Substitutional silicon on the carbon site (Si_C) (next to 2 Ta and 4 Ti) in titanium tantalum carbide (Ti5Ta3C4) [Cm, No. 8] (1 in 8) was studied in DFT-r2SCAN, where its density of states within about 0.4 eV of the Fermi level equals 0.610 states/eV per atom.